Q: What does DFT-r2SCAN give for Zr₄Sb₂O₁₁ (C2/c)?
A: The net magnetization is 0.00 μ_B/atom.

Q: What does the study of doping limits (r2SCAN+rVV10, against HSE06's band edges) give for SrAu2SiSe4 (I222)?
A: The E_C − E_F at the n-type doping limit is 1.20 eV.